{"formula": "an O vacancy near the interface of amorphous SiO2 on amorphous InGaZnO4", "case": "3.1 Å into the amorphous InGaZnO4 from interface 2, total charge 0, reaction: the O vacancy + H2 → 2 H on its cations", "xc": "r2SCAN+rVV10", "remark": "one path at one site in one model; an end point may not be fully relaxed; the path dips below its start; the reactants have a lower arrangement; not checked against measurements", "energy of the initial state with respect to the neutral site plus free H2 [eV]": 1.05}
{"formula": "oxygen vacancy near the a-HfO2/a-SiO2 interface", "case": "1.2 Å into the amorphous HfO2 from interface 1, total charge 0, reaction: the O vacancy + H2 → 2 H on its cations", "xc": "HISS", "remark": "one path at one site in one model; the H2 is bound to the site; may include a change elsewhere in the stack; not checked against measurements", "energy of the initial state with respect to the neutral site plus free H2 [eV]": 0.58, "ETS relative to neutral site + H2(g) [eV]": 0.80, "energy change from the isolated neutral site and gaseous H2 to the final state [eV]": -1.38}
{"formula": "intact Zn–O bond near the amorphous Al2O3/amorphous InGaZn4O7 interface", "case": "0.2 Å into the amorphous Al2O3 from interface 1, total charge 0, reaction: Zn-O + H2 → Zn-H + H-O", "xc": "HSE06", "remark": "one path at one site in one model; not checked against measurements", "energy of the initial state with respect to the neutral site plus free H2 [eV]": 0.73, "ETS relative to neutral site + H2(g) [eV]": 2.31, "energy change from the isolated neutral site and gaseous H2 to the final state [eV]": 1.97}
{"formula": "O vacancy in the near-interface region of amorphous Al2O3 on (001)-oriented bixbyite In2O3", "case": "0.1 Å into the bixbyite In2O3 from interface 2, total charge 0, reaction: the O vacancy + H2 → 2 H on its cations", "xc": "HISS", "remark": "one path at one site in one model; may include a change elsewhere in the stack; not checked against measurements", "energy of the initial state with respect to the neutral site plus free H2 [eV]": 0.92, "energy change from the isolated neutral site and gaseous H2 to the final state [eV]": 0.34}
{"formula": "oxygen vacancy near the a-Al2O3/a-InGa3Zn2O8 interface", "case": "1.3 Å into the amorphous Al2O3 from interface 2, total charge 0, reaction: the O vacancy + H2 → 2 H on its cations", "xc": "RPBE", "remark": "one path at one site in one model; not checked against measurements", "energy of the initial state with respect to the neutral site plus free H2 [eV]": 1.44, "ETS relative to neutral site + H2(g) [eV]": 1.69, "energy change from the isolated neutral site and gaseous H2 to the final state [eV]": 0.45}
{"formula": "O vacancy in the near-interface region of SiO2 on polar-face 4H-SiC", "case": "3.5 Å into the amorphous SiO2 from interface 1, the Si face, (0001), of 4H-SiC against SiO2, total charge 0, reaction: Si-Si + H2 → Si-H + H-Si", "xc": "r2SCAN+rVV10", "remark": "one path at one site in one model; not checked against measurements", "energy of the initial state with respect to the neutral site plus free H2 [eV]": 0.15, "ETS relative to neutral site + H2(g) [eV]": 1.85, "energy change from the isolated neutral site and gaseous H2 to the final state [eV]": -1.10}